Computed values

## Nb3Zr2Hf3N8 (#67)
r2SCAN results
G-modulus: 151 GPa
Young's modulus: 385 GPa

## MgSr3Ge5O14 (#150)
r2SCAN results
G-modulus: 46 GPa
Young's modulus: 119 GPa

## Mg3TaN4 (I4/mmm)
r2SCAN results
G-modulus: 120 GPa
Young's modulus: 295 GPa

## PdGe7V8O32 (#42)
r2SCAN+U results
G-modulus: 137 GPa
Young's modulus: 348 GPa

## Be4CuIr (#216)
r2SCAN results
G-modulus: 86 GPa
Young's modulus: 224 GPa

## Mo3Sb2O12 (#60)
r2SCAN results
G-modulus: 9 GPa
Young's modulus: 23 GPa

## Sc4Os3In (Cmmm)
r2SCAN results
G-modulus: 68 GPa
Young's modulus: 176 GPa

## TaCaSbO6 (#33)
r2SCAN results
G-modulus: 85 GPa
Young's modulus: 212 GPa